Relaxed structures from a DFT study of WO2 adsorbed on Si-terminated tetragonal WSi2(112) precovered with 16.9 Si per nm²

They can include metastable forms and reference structures, such as a clean host or a free molecule. Learned potentials proposed many of the starting structures, and made any amorphous part.

A slab (O2Si81W25), relaxed in rev-vdW-DF2 with the first 48 atoms held:
108
Lattice="12.8777 0 0 -3.2607 9.6582 0 0 0 27.5" pbc="T T F"
Si 3.079 3.092 6
Si 9.518 3.092 6
Si -0.154 6.311 6
Si 6.285 6.311 6
Si 3.051 9.531 6
Si 9.49 9.531 6
Si 5.51 2.3 6.67
Si 11.949 2.3 6.67
Si 2.276 5.519 6.67
Si 8.715 5.519 6.67
Si -0.957 8.739 6.67
Si 5.482 8.739 6.67
W 1.479 1.485 7.322
W 7.918 1.485 7.322
W 4.685 4.705 7.322
W 11.124 4.705 7.322
W 1.451 7.924 7.322
W 7.89 7.924 7.322
Si 3.887 0.671 7.973
Si 10.326 0.671 7.973
Si 0.654 3.89 7.973
Si 7.093 3.89 7.973
Si 3.86 7.109 7.973
Si 10.299 7.109 7.973
Si 3.085 3.098 8.643
Si 9.524 3.098 8.643
Si -0.148 6.317 8.643
Si 6.29 6.317 8.643
Si 3.057 9.537 8.643
Si 9.496 9.537 8.643
W 5.493 2.283 9.294
W 11.932 2.283 9.294
W 2.26 5.503 9.294
W 8.699 5.503 9.294
W -0.973 8.722 9.294
W 5.465 8.722 9.294
Si 1.462 1.468 9.946
Si 7.901 1.468 9.946
Si 4.668 4.688 9.946
Si 11.107 4.688 9.946
Si 1.435 7.907 9.946
Si 7.874 7.907 9.946
Si 3.893 0.676 10.616
Si 10.332 0.676 10.616
Si 0.66 3.896 10.616
Si 7.099 3.896 10.616
Si 3.866 7.115 10.616
Si 10.304 7.115 10.616
W 3.073 3.077 11.251
W 9.538 3.077 11.308
W -0.162 6.305 11.289
W 6.284 6.327 11.31
W 3.053 9.523 11.271
W 9.479 9.533 11.309
Si 5.491 2.264 11.917
Si 11.94 2.288 11.928
Si 2.297 5.464 11.945
Si 8.711 5.479 11.918
Si -1.003 8.738 11.918
Si 5.461 8.752 11.921
Si 4.64 4.686 12.592
Si 11.164 4.674 12.564
Si 1.436 7.915 12.608
Si 7.897 7.922 12.56
Si 1.556 1.547 12.689
Si 7.842 1.484 12.732
W 3.883 0.595 13.232
W 0.682 3.936 13.239
W 7.135 3.924 13.203
W 3.857 7.17 13.222
W 10.336 0.658 13.34
W 10.36 7.063 13.28
Si -0.114 6.238 13.804
Si 2.922 9.512 13.84
Si 9.564 3.134 13.868
Si 6.107 6.186 13.889
Si 9.525 9.495 13.858
Si 4.883 2.812 14.287
Si -0.46 2.042 14.511
Si 8.339 5.999 14.504
Si 5.062 9.339 14.618
Si 2.194 6.006 14.692
Si -0.599 8.389 14.657
Si 2.666 3.619 14.962
Si 10.627 5.13 15.149
Si 7.478 8.492 15.197
Si 2.695 1.273 15.348
Si 4.556 6.567 15.669
Si 8.127 3.453 15.794
Si -0.145 4.275 15.816
Si 9.815 7.986 15.819
Si 9.915 1.659 15.934
Si 1.471 9.633 15.854
Si 5.983 2.814 16.347
Si 1.027 0.405 16.818
Si 8.775 5.547 16.762
Si 8.189 0.252 16.937
Si 12.109 2.182 16.893
Si 1.314 5.867 16.898
Si 0.1 8.05 16.943
Si 6.005 7.858 17.008
Si 5.223 4.864 17.169
Si 2.973 4.085 17.351
Si 5.916 0.902 17.655
W 3.285 0.734 18.177
O 2.855 2.646 18.2
Si 6.955 6.12 18.391
O 3.123 0.086 19.75

A slab (O2Si81W25), relaxed in rev-vdW-DF2 with the first 48 atoms held:
108
Lattice="12.8777 0 0 -3.2607 9.6582 0 0 0 27.5" pbc="T T F"
Si 3.079 3.092 6
Si 9.518 3.092 6
Si -0.154 6.311 6
Si 6.285 6.311 6
Si 3.051 9.531 6
Si 9.49 9.531 6
Si 5.51 2.3 6.67
Si 11.949 2.3 6.67
Si 2.276 5.519 6.67
Si 8.715 5.519 6.67
Si -0.957 8.739 6.67
Si 5.482 8.739 6.67
W 1.479 1.485 7.322
W 7.918 1.485 7.322
W 4.685 4.705 7.322
W 11.124 4.705 7.322
W 1.451 7.924 7.322
W 7.89 7.924 7.322
Si 3.887 0.671 7.973
Si 10.326 0.671 7.973
Si 0.654 3.89 7.973
Si 7.093 3.89 7.973
Si 3.86 7.109 7.973
Si 10.299 7.109 7.973
Si 3.085 3.098 8.643
Si 9.524 3.098 8.643
Si -0.148 6.317 8.643
Si 6.29 6.317 8.643
Si 3.057 9.537 8.643
Si 9.496 9.537 8.643
W 5.493 2.283 9.294
W 11.932 2.283 9.294
W 2.26 5.503 9.294
W 8.699 5.503 9.294
W -0.973 8.722 9.294
W 5.465 8.722 9.294
Si 1.462 1.468 9.946
Si 7.901 1.468 9.946
Si 4.668 4.688 9.946
Si 11.107 4.688 9.946
Si 1.435 7.907 9.946
Si 7.874 7.907 9.946
Si 3.893 0.676 10.616
Si 10.332 0.676 10.616
Si 0.66 3.896 10.616
Si 7.099 3.896 10.616
Si 3.866 7.115 10.616
Si 10.304 7.115 10.616
W 3.083 3.098 11.302
W 9.518 3.073 11.288
W -0.165 6.313 11.278
W 3.041 9.523 11.303
W 9.477 9.528 11.321
W 6.292 6.319 11.355
Si 11.911 2.27 11.93
Si 2.283 5.499 11.922
Si 8.71 5.501 11.925
Si -0.987 8.745 11.903
Si 5.466 8.734 11.935
Si 5.505 2.278 11.991
Si 11.14 4.683 12.398
Si 1.455 1.495 12.604
Si 4.682 4.746 12.612
Si 1.445 7.923 12.639
Si 7.922 7.904 12.577
Si 7.827 1.454 12.743
W 3.798 0.682 13.215
W 0.63 3.946 13.191
W 7.177 3.939 13.248
W 10.332 0.643 13.308
W 10.39 7.043 13.269
W 3.863 7.135 13.278
Si -0.082 6.292 13.809
Si 3.193 3.105 13.853
Si 9.541 3.057 13.856
Si 2.87 9.482 13.935
Si 9.489 9.525 13.924
Si 6.274 6.296 14.054
Si -0.433 2.121 14.573
Si 8.716 5.625 14.603
Si 2.117 5.815 14.647
Si -0.556 8.473 14.57
Si 5.075 9.183 14.575
Si 11.191 4.694 14.792
Si 5.344 3.468 14.896
Si 7.432 8.405 15.172
Si 2.613 1.289 15.511
Si 1.536 3.433 15.641
Si 9.727 7.845 15.703
Si 9.825 1.546 15.834
Si 7.852 3.181 15.751
Si 4.411 6.648 15.775
Si 4.823 0.513 15.904
Si 0.758 6.039 16.843
Si 0.251 8.351 16.847
Si 8.138 0.142 16.868
Si 11.896 2.357 16.893
Si 2.884 5.013 16.907
Si 8.697 5.152 16.924
Si 6.424 5.96 17.048
Si -1.862 9.419 17.019
Si 6.354 1.861 17.107
Si -1.326 4.771 17.144
Si 5.066 4.005 17.275
Si 6.53 8.271 17.495
W 12.384 0.464 18.425
O 7.698 8.867 18.545
O 0.205 1.195 19.795

A slab (O2Si81W25), relaxed in rev-vdW-DF2 with the first 48 atoms held:
108
Lattice="12.8777 0 0 -3.2607 9.6582 0 0 0 27.5" pbc="T T F"
Si 3.079 3.092 6
Si 9.518 3.092 6
Si -0.154 6.311 6
Si 6.285 6.311 6
Si 3.051 9.531 6
Si 9.49 9.531 6
Si 5.51 2.3 6.67
Si 11.949 2.3 6.67
Si 2.276 5.519 6.67
Si 8.715 5.519 6.67
Si -0.957 8.739 6.67
Si 5.482 8.739 6.67
W 1.479 1.485 7.322
W 7.918 1.485 7.322
W 4.685 4.705 7.322
W 11.124 4.705 7.322
W 1.451 7.924 7.322
W 7.89 7.924 7.322
Si 3.887 0.671 7.973
Si 10.326 0.671 7.973
Si 0.654 3.89 7.973
Si 7.093 3.89 7.973
Si 3.86 7.109 7.973
Si 10.299 7.109 7.973
Si 3.085 3.098 8.643
Si 9.524 3.098 8.643
Si -0.148 6.317 8.643
Si 6.29 6.317 8.643
Si 3.057 9.537 8.643
Si 9.496 9.537 8.643
W 5.493 2.283 9.294
W 11.932 2.283 9.294
W 2.26 5.503 9.294
W 8.699 5.503 9.294
W -0.973 8.722 9.294
W 5.465 8.722 9.294
Si 1.462 1.468 9.946
Si 7.901 1.468 9.946
Si 4.668 4.688 9.946
Si 11.107 4.688 9.946
Si 1.435 7.907 9.946
Si 7.874 7.907 9.946
Si 3.893 0.676 10.616
Si 10.332 0.676 10.616
Si 0.66 3.896 10.616
Si 7.099 3.896 10.616
Si 3.866 7.115 10.616
Si 10.304 7.115 10.616
W 3.07 3.074 11.24
W 9.518 3.09 11.324
W -0.165 6.319 11.272
W 6.28 6.301 11.267
W 3.044 9.524 11.308
W 9.494 9.523 11.287
Si 5.498 2.265 11.923
Si 11.949 2.284 11.914
Si 2.282 5.475 11.934
Si 8.698 5.473 11.921
Si -0.988 8.765 11.912
Si 5.478 8.752 11.924
Si 11.151 4.685 12.53
Si 4.591 4.73 12.581
Si 1.434 7.95 12.634
Si 7.881 7.915 12.587
Si 1.57 1.57 12.745
Si 7.865 1.473 12.768
W 0.65 3.966 13.212
W 3.882 0.646 13.325
W 10.377 0.672 13.255
W 7.124 3.901 13.274
W 10.363 7.082 13.273
W 3.906 7.183 13.28
Si -0.188 6.259 13.795
Si 6.181 6.268 13.789
Si 9.535 9.522 13.788
Si 9.629 3.102 13.914
Si 2.991 9.539 13.927
Si 4.697 2.913 14.253
Si -0.45 2.062 14.521
Si 8.35 6.062 14.478
Si 2.029 6.213 14.606
Si -0.638 8.511 14.647
Si 5.204 9.212 14.61
Si 2.463 3.746 14.951
Si 10.621 5.051 15.152
Si 7.594 8.994 15.481
Si 5.949 4.32 15.618
Si 2.875 1.52 15.679
Si 4.633 6.397 15.731
Si 8.079 3.007 15.767
Si -0.132 4.283 15.823
Si 9.846 8.116 15.751
Si 4.888 0.094 15.878
Si 10.219 1.561 16.184
Si 6.792 1.329 16.744
Si 9.052 6.061 16.724
Si 1.046 6.125 16.807
Si -0.473 2.131 16.912
Si 3.069 5.036 16.894
Si 0.097 8.283 16.919
Si 1.398 0.144 17.015
Si 6.304 7.498 16.994
Si 5.349 9.642 17.052
W 4.657 2.292 17.515
Si 6.941 3.885 17.721
O 3.753 3.987 17.957
Si 7.552 6.124 18.585
O 4.418 1.259 18.86

A slab (O2Si81W25), relaxed in rev-vdW-DF2 with the first 48 atoms held:
108
Lattice="12.8777 0 0 -3.2607 9.6582 0 0 0 27.5" pbc="T T F"
Si 3.079 3.092 6
Si 9.518 3.092 6
Si -0.154 6.311 6
Si 6.285 6.311 6
Si 3.051 9.531 6
Si 9.49 9.531 6
Si 5.51 2.3 6.67
Si 11.949 2.3 6.67
Si 2.276 5.519 6.67
Si 8.715 5.519 6.67
Si -0.957 8.739 6.67
Si 5.482 8.739 6.67
W 1.479 1.485 7.322
W 7.918 1.485 7.322
W 4.685 4.705 7.322
W 11.124 4.705 7.322
W 1.451 7.924 7.322
W 7.89 7.924 7.322
Si 3.887 0.671 7.973
Si 10.326 0.671 7.973
Si 0.654 3.89 7.973
Si 7.093 3.89 7.973
Si 3.86 7.109 7.973
Si 10.299 7.109 7.973
Si 3.085 3.098 8.643
Si 9.524 3.098 8.643
Si -0.148 6.317 8.643
Si 6.29 6.317 8.643
Si 3.057 9.537 8.643
Si 9.496 9.537 8.643
W 5.493 2.283 9.294
W 11.932 2.283 9.294
W 2.26 5.503 9.294
W 8.699 5.503 9.294
W -0.973 8.722 9.294
W 5.465 8.722 9.294
Si 1.462 1.468 9.946
Si 7.901 1.468 9.946
Si 4.668 4.688 9.946
Si 11.107 4.688 9.946
Si 1.435 7.907 9.946
Si 7.874 7.907 9.946
Si 3.893 0.676 10.616
Si 10.332 0.676 10.616
Si 0.66 3.896 10.616
Si 7.099 3.896 10.616
Si 3.866 7.115 10.616
Si 10.304 7.115 10.616
W 3.076 3.1 11.296
W 9.523 3.075 11.285
W -0.157 6.31 11.305
W 6.262 6.315 11.313
W 9.473 9.53 11.295
W 3.064 9.527 11.358
Si 11.929 2.291 11.918
Si 2.271 5.493 11.92
Si 8.693 5.497 11.914
Si -0.996 8.735 11.901
Si 5.475 8.726 11.944
Si 5.512 2.279 11.983
Si 11.146 4.663 12.519
Si 1.455 1.49 12.611
Si 4.682 4.744 12.592
Si 1.43 7.913 12.647
Si 7.864 7.915 12.616
Si 7.909 1.501 12.674
W 3.818 0.657 13.19
W 7.143 3.929 13.226
W 10.323 7.083 13.244
W 10.375 0.672 13.289
W 0.664 3.924 13.254
W 3.851 7.13 13.318
Si 3.251 3.06 13.803
Si 9.545 3.097 13.844
Si -0.215 6.243 13.864
Si 2.954 9.532 13.908
Si 9.547 9.474 13.859
Si 6.104 6.236 14.048
Si 8.332 6.044 14.532
Si -0.507 2.035 14.564
Si 2.063 5.855 14.6
Si -0.639 8.482 14.554
Si 5.449 8.963 14.585
Si 5.368 3.373 14.874
Si 10.522 5.082 14.955
Si 2.537 1.127 15.539
Si 1.823 3.32 15.645
Si 4.821 0.812 15.662
Si 7.904 3.36 15.692
Si 7.706 9.248 15.72
Si 4.21 6.521 15.836
Si 9.723 7.828 15.807
Si -0.384 4.279 15.918
Si 9.858 1.837 15.991
W 3.558 8.888 16.194
Si 8.787 5.348 16.822
Si 1.017 6.003 16.778
Si 6.349 2.061 16.944
Si 12.024 2.134 16.917
Si 6.496 5.97 16.926
Si -1.233 8.955 16.942
Si 3.013 4.824 16.983
Si 5.956 8.229 17.019
Si 1.12 8.273 16.996
Si 5.204 4.049 17.319
O 7.2 0.877 17.804
Si 8.926 0.766 17.942
O 2.398 8.505 17.984

A slab (Si81W24), relaxed in rev-vdW-DF2 with the first 48 atoms held:
105
Lattice="12.8777 0 0 -3.2607 9.6582 0 0 0 27.5" pbc="T T F"
Si 3.079 3.092 6
Si 9.518 3.092 6
Si -0.154 6.311 6
Si 6.285 6.311 6
Si 3.051 9.531 6
Si 9.49 9.531 6
Si 5.51 2.3 6.67
Si 11.949 2.3 6.67
Si 2.276 5.519 6.67
Si 8.715 5.519 6.67
Si -0.957 8.739 6.67
Si 5.482 8.739 6.67
W 1.479 1.485 7.322
W 7.918 1.485 7.322
W 4.685 4.705 7.322
W 11.124 4.705 7.322
W 1.451 7.924 7.322
W 7.89 7.924 7.322
Si 3.887 0.671 7.973
Si 10.326 0.671 7.973
Si 0.654 3.89 7.973
Si 7.093 3.89 7.973
Si 3.86 7.109 7.973
Si 10.299 7.109 7.973
Si 3.085 3.098 8.643
Si 9.524 3.098 8.643
Si -0.148 6.317 8.643
Si 6.29 6.317 8.643
Si 3.057 9.537 8.643
Si 9.496 9.537 8.643
W 5.493 2.283 9.294
W 11.932 2.283 9.294
W 2.26 5.503 9.294
W 8.699 5.503 9.294
W -0.973 8.722 9.294
W 5.465 8.722 9.294
Si 1.462 1.468 9.946
Si 7.901 1.468 9.946
Si 4.668 4.688 9.946
Si 11.107 4.688 9.946
Si 1.435 7.907 9.946
Si 7.874 7.907 9.946
Si 3.893 0.676 10.616
Si 10.332 0.676 10.616
Si 0.66 3.896 10.616
Si 7.099 3.896 10.616
Si 3.866 7.115 10.616
Si 10.304 7.115 10.616
W 3.074 3.092 11.292
W 9.527 3.08 11.303
W -0.163 6.313 11.313
W 6.272 6.311 11.295
W 3.05 9.522 11.331
W 9.48 9.534 11.292
Si 11.929 2.296 11.937
Si 2.27 5.498 11.905
Si 8.707 5.496 11.907
Si -0.996 8.746 11.913
Si 5.486 8.741 11.919
Si 5.519 2.261 11.985
Si 11.146 4.672 12.539
Si 4.68 4.719 12.579
Si 1.451 7.915 12.643
Si 7.849 7.927 12.619
Si 1.461 1.479 12.654
Si 7.877 1.482 12.714
W 3.83 0.646 13.21
W 7.158 3.929 13.211
W 3.864 7.143 13.215
W 10.298 7.092 13.246
W 10.366 0.668 13.258
W 0.68 3.955 13.28
Si 3.26 3.051 13.807
Si 9.56 3.066 13.925
Si 6.127 6.226 13.926
Si -0.201 6.269 13.882
Si 9.514 9.51 13.863
Si 2.962 9.475 13.971
Si 8.324 6.035 14.498
Si -0.664 8.496 14.541
Si 5.227 9.107 14.531
Si -0.488 2.082 14.589
Si 2.194 5.864 14.572
Si 5.403 3.364 14.867
Si 10.527 5.096 14.976
Si 2.761 1.179 15.549
Si 7.552 9.235 15.645
Si 1.879 3.406 15.701
Si 7.886 3.412 15.724
Si 4.432 6.616 15.681
Si 9.62 7.907 15.775
Si 4.984 0.432 15.947
Si -0.304 4.481 15.94
Si 9.996 1.816 16.188
Si 1.087 6.359 16.648
Si 8.789 5.505 16.799
Si -1.369 9.005 16.776
Si 5.619 8.361 16.872
Si 6.461 1.94 17.025
Si -0.681 2.302 16.962
Si 3.059 5.051 16.954
Si 6.486 6.074 17.051
Si 5.243 4.029 17.201
Si 0.839 8.5 17.609
Si 8.472 0.882 17.769
